First-principles data

- NaAgCdGeSe4 (I-4), -0.5% uniaxial strain along [100]: PET-MAD-S 1.6 (machine-learned potential) volume 27.3 Å³ per atom